DFT results

r²SCAN predicts that an In atom (bonded to 5 O; 2.72 Å from the defect) at interstitial H (charge +1; as a hydroxyl; nearest metals In at 2.6 Å, In at 2.7 Å, Ga at 3.0 Å, Ga at 3.1 Å and Zn at 3.1 Å) in amorphous InGaZnO4 of low density (5.24 g/cm³) (remark: not checked against measurements; a learned potential made the glass; without the cell's charged background, about 0.2 eV higher per unit of positive charge; with the core hole its sign may differ) has an In 1s binding energy shift without final-state effects, relative to the In average in the defect-free film of 0.12 eV and a change in the atom's initial-state In 1s binding energy on introducing the defect of 0.28 eV.
r²SCAN gives an In atom (bonded to 6 O; to 5 O without the defect; 2.73 Å from the defect) at an O vacancy holding two H (charge +2; as one H on metal and a hydroxyl; the missing O was bonded to 4 In; nearest metals In at 2.1 Å, In at 2.2 Å, In at 2.3 Å, In at 2.7 Å and In at 3.6 Å) in amorphous indium gallium zinc oxide with an atomic ratio of In:Ga:Zn = 4:1:1 (remark: not checked against measurements; a learned potential made the glass; includes a lasting rearrangement of the glass; without the cell's charged background, about 0.2 eV higher per unit of positive charge; with the core hole its sign may differ) an In 1s binding energy shift without final-state effects, relative to the In average in the defect-free film of 0.21 eV and a change in the atom's initial-state In 1s binding energy on introducing the defect of 0.24 eV.
r²SCAN predicts that an In atom (bonded to 6 O; 3.40 Å from the defect) at an O vacancy holding two H (charge 0; as two H on metals; the missing O was bonded to 4 In; nearest metals In at 2.3 Å, In at 2.6 Å, In at 2.6 Å, In at 2.8 Å and Zn at 3.0 Å) in amorphous oxide of In and Zn in the atomic ratio 1:2 (remark: not checked against measurements; a learned potential made the glass; with the core hole its sign may differ) has an In 1s binding energy shift without final-state effects, relative to the In average in the defect-free film of -0.17 eV and a change in the atom's initial-state In 1s binding energy on introducing the defect of -0.16 eV.
r²SCAN predicts that an In atom (bonded to 5 O; to 6 O without the defect; 2.34 Å from the defect) at an O vacancy (charge +2; the missing O was bonded to 3 In and 1 Ga; nearest metals Ga at 2.1 Å, In at 2.3 Å, In at 2.4 Å, In at 2.8 Å and Zn at 2.9 Å) in amorphous indium gallium zinc oxide with an atomic ratio of In:Ga:Zn = 3:2:1 (remark: not checked against measurements; a learned potential made the glass; includes a lasting rearrangement of the glass; without the cell's charged background, about 0.2 eV higher per unit of positive charge; with the core hole its sign may differ) has an In 1s binding energy shift without final-state effects, relative to the In average in the defect-free film of -0.25 eV and a change in the atom's initial-state In 1s binding energy on introducing the defect of 0.36 eV.
r²SCAN predicts that an In atom (neighbours O at 2.06, 2.16, 2.16, 2.18 and 2.28 Å; nearest metal Ga at 3.16 Å; 2.3 Å from the defect) at an O vacancy (charge +2; the missing O was bonded to 2 In, 1 Ga and 1 Zn; nearest metals In at 2.1 Å, In at 2.3 Å, Ga at 2.4 Å, Zn at 2.9 Å and Ga at 3.3 Å) in amorphous In-Ga-Zn oxide (In:Ga:Zn = 3:1:2) (remark: not checked against measurements; a learned potential made the glass; includes a lasting rearrangement of the glass; without the cell's charged background, about 0.2 eV higher per unit of positive charge; with the core hole its sign may differ) has an In 1s binding energy shift without final-state effects, relative to the In average in the defect-free film of 0.38 eV and a change in the atom's initial-state In 1s binding energy on introducing the defect of 0.31 eV.
r²SCAN predicts that an In atom (bonded to 5 O; to 6 O without the defect; 3.65 Å from the defect) at interstitial H (charge +1; as a hydroxyl; nearest metals Ga at 2.3 Å, Ga at 2.5 Å, Zn at 2.7 Å, Ga at 3.3 Å and In at 3.3 Å) in amorphous In-Ga-Zn oxide (In:Ga:Zn = 2:1:2) (remark: not checked against measurements; a learned potential made the glass; includes a lasting rearrangement of the glass; without the cell's charged background, about 0.2 eV higher per unit of positive charge; with the core hole its sign may differ) has an In 1s binding energy shift without final-state effects, relative to the In average in the defect-free film of 0.29 eV and a change in the atom's initial-state In 1s binding energy on introducing the defect of 0.05 eV.
r²SCAN gives an In atom (with a share of the trapped electrons; neighbours O at 2.12, 2.14, 2.15, 2.21 and 2.25 Å; nearest metal Zn at 3.18 Å; 2.26 Å from the defect) at an O vacancy (charge 0; the missing O was bonded to 4 In; nearest metals In at 1.7 Å, In at 2.3 Å, In at 2.6 Å, In at 2.7 Å and Ga at 3.4 Å) in amorphous In-Ga-Zn oxide (In:Ga:Zn = 10:1:1) (remark: not checked against measurements; a learned potential made the glass; it may ionize in a larger cell; with the core hole its sign may differ) an In 1s binding energy shift without final-state effects, relative to the In average in the defect-free film of 0.12 eV and a change in the atom's initial-state In 1s binding energy on introducing the defect of 0.37 eV.
r²SCAN gives an In atom (bonded to 6 O; 3.07 Å from the defect) at interstitial H (charge +1; as a hydroxyl; nearest metals In at 2.6 Å, In at 2.7 Å, In at 2.8 Å, In at 2.9 Å and In at 3.1 Å) in In2O3 with an amorphous structure (remark: not checked against measurements; a learned potential made the glass; without the cell's charged background, about 0.2 eV higher per unit of positive charge; with the core hole its sign may differ) an In 1s binding energy shift without final-state effects, relative to the In average in the defect-free film of 0.17 eV and a change in the atom's initial-state In 1s binding energy on introducing the defect of 0.16 eV.
r²SCAN predicts that an In atom (with a share of the trapped electrons; neighbours O at 2.10, 2.16, 2.20 and 2.56 Å; nearest metal In at 2.83 Å; 5.02 Å from the defect) at interstitial H (charge -1; as a hydroxyl; nearest metals Ga at 2.4 Å, Zn at 2.6 Å, Zn at 2.8 Å, In at 2.9 Å and Ga at 3.0 Å) in amorphous In-Ga-Zn oxide (In:Ga:Zn = 4:2:3) (remark: not checked against measurements; a learned potential made the glass; metals trap two of the electrons, and in HSE06 such forms are almost never as stable as charge +1; without the cell's charged background, about 0.2 eV higher per unit of positive charge; with the core hole its sign may differ) has an In 1s binding energy shift without final-state effects, relative to the In average in the defect-free film of 0.31 eV and a change in the atom's initial-state In 1s binding energy on introducing the defect of 0.24 eV.
r²SCAN predicts that an In atom (with a share of the trapped electrons; neighbours O at 2.20, 2.23 and 2.25 Å; nearest metal Zn at 2.72 Å; 1.54 Å from the defect) at an O vacancy (charge 0; the missing O was bonded to 3 In and 1 Zn; nearest metals In at 1.5 Å, Zn at 1.8 Å, In at 2.3 Å, In at 2.9 Å and Zn at 3.3 Å) in amorphous indium gallium zinc oxide with an atomic ratio of In:Ga:Zn = 5:1:6 (remark: not checked against measurements; a learned potential made the glass; with the core hole its sign may differ) has an In 1s binding energy shift without final-state effects, relative to the In average in the defect-free film of 0.64 eV and a change in the atom's initial-state In 1s binding energy on introducing the defect of 0.28 eV.
r²SCAN gives an In atom (bonded to 5 O; 3.30 Å from the defect) at interstitial H (charge -1; as H on metal; nearest metals Ga at 1.6 Å, In at 1.8 Å, Ga at 3.3 Å, In at 3.3 Å and In at 3.5 Å) in amorphous oxide of In and Ga in the atomic ratio 1:1 (remark: not checked against measurements; a learned potential made the glass; usually not the lowest form at this charge; includes a lasting rearrangement of the glass; without the cell's charged background, about 0.2 eV higher per unit of positive charge; with the core hole its sign may differ) an In 1s binding energy shift without final-state effects, relative to the In average in the defect-free film of 0.09 eV and a change in the atom's initial-state In 1s binding energy on introducing the defect of 0.04 eV.
r²SCAN gives an In atom (bonded to 6 O; 3.81 Å from the defect) at an O vacancy holding two H (charge +2; as one H on metal and a hydroxyl; the missing O was bonded to 1 In, 1 Ga and 1 Zn; nearest metals Ga at 1.8 Å, Zn at 2.1 Å, In at 2.1 Å, Ga at 3.0 Å and Zn at 3.6 Å) in amorphous indium gallium zinc oxide with an atomic ratio of In:Ga:Zn = 2:1:1 (remark: not checked against measurements; a learned potential made the glass; includes a lasting rearrangement of the glass; without the cell's charged background, about 0.2 eV higher per unit of positive charge; with the core hole its sign may differ) an In 1s binding energy shift without final-state effects, relative to the In average in the defect-free film of -0.34 eV and a change in the atom's initial-state In 1s binding energy on introducing the defect of 0.26 eV.